At the r2SCAN level, neutral Be on the Zn site (Be_Zn) (site 3 of 6) in BePbZn6S8 [Cm] (32-atom cell, from the pure elements) shows a formation energy of -0.2 eV. According to r²SCAN+rVV10, a substitutional Fe impurity at the Ta site (Fe_Ta) in 2Ha-tantalum diselenide (1 in 8) has a density of states within about 0.4 eV of the Fermi level of 0.470 states/eV per atom, a spin polarisation near the Fermi level of -10.42 %, a net spin moment of the cell of 0.804 μB and a largest spin moment on one atom of 1.484 μB. At the r2SCAN level, neutral Rb on the Ca site (Rb_Ca) in Rb2CaCl2I2 [I4/mmm] (35-atom cell) shows a mean outward shift of the defect site's first shell of neighbours of 0.227 Å and a largest shift of a host atom of 0.357 Å. At the SevenNet-0 (machine-learned potential) level, In substituting for Cd (site 2 of 5) in Cd7ZnS8 [Amm2] (1 in 14) shows a substitution energy of -0.2 eV. According to SOGGA, a HfTi4MoN6(110) slab [C2/m] (8.6 Å film) has a work function of 3.1 eV. At the vdW-DF-cx level, a Ca2Au3Al4Si2(110) slab [Cmmm] (8.1 Å film) (remark: doubtful: it includes the strain energy of another functional's geometry) shows a surface energy of 1.3 J/m2. At the PBEsol level, a substitutional Pb impurity at the Ti site (Pb_Ti) in L12 titanium trialuminide (12.5% Pb) shows a density of states within about 0.4 eV of the Fermi level of 0.572 states/eV per atom. According to HSE06, CdZn4S4Se [I-4m2] has a computed smallest direct gap of 2.652 eV. According to r2SCAN, neutral Ni on the As site (Ni_As) (site 2 of 3) in Ca2Pd3NiAs4 [P-4m2] (30-atom cell) has a mean outward shift of the defect site's first shell of neighbours of 0.021 Å and a largest shift of a host atom of 0.463 Å. At the r²SCAN+rVV10 level, W2MoTe6 [P3m1] shows a lattice constant a of 3.538 Å and a lattice constant c of 22.06 Å. At the r²SCAN+D3(BJ) level, a neutral Sb interstitial (Sb_i) in HfMoSb4 [Cm] (48-atom cell, from the pure elements) shows a formation energy of 4.2 eV. According to HSE06, a substitutional vanadium impurity at the Hf site in HfAg3S4 [P-43m] (1 in 4) has a density of states within about 0.4 eV of the Fermi level of 0.496 states/eV per atom. At the PBEsol level, RbCdInI4Br2 [C2] shows a transverse speed of sound in a polycrystal of 0.957 km/s and an elastic Debye temperature of 92.68 K. According to r2SCAN, a MnCoGe(10-10) slab [P6_3/mmc] (10.4 Å film) has a density of states within about 0.2 eV of the Fermi level of 0.502 states/eV per atom, a spin polarisation near the Fermi level of 6.46 % and a largest spin moment on one atom of 3.731 μB. According to HSE06, the (100) surface of HgZn2SSe2 [I-4m2] (6.0 Å film) has an electron affinity of 3.9 eV. At the r2SCAN level, the (11-20) surface of Y2SnC [R-3m] (5.4 Å film) shows a density of states within about 0.2 eV of the Fermi level of 0.388 states/eV per atom. At the PBEsol level, LaAuS2 [C2/m] shows a volume of 27 Å³/atom. According to vdW-DF2, neutral Ta on the Nb site (Ta_Nb) (site 4 of 5) in TaNb14Rh [P4/mmm] (32-atom cell) has a density of states within about 0.4 eV of the Fermi level of 1.165 states/eV per atom. At the r2SCAN level, the neutral Al vacancy (V_Al) (5-fold site) in Sr3Al11 [Immm] (42-atom cell, Al-rich) shows a formation energy of 0.9 eV. At the PBEsol level, an Ag7Cu2(100) slab [P-1] (9.3 Å film) shows a work function of 4.3 eV. According to r²SCAN+rVV10, a substitutional Mo impurity at the Ti site (Mo_Ti) in NiAs-type titanium monoselenide (1 in 18) has a substitution energy of 2.3 eV. At the LDA level, AgCu2 [I4/mmm] shows a density of states within about 0.4 eV of the Fermi level of 0.279 states/eV per atom. According to PET-OMat-S (machine-learned potential), Y4RuCu3 [P4/mmm] (remark: without LO-TO splitting) has a highest zone-center phonon frequency of 196 cm-1. According to HSE06, La6CuAuAl6Si4 [P-62m] (remark: doubtful: it includes the strain energy of another functional's geometry) has a formation energy of -0.7 eV/atom.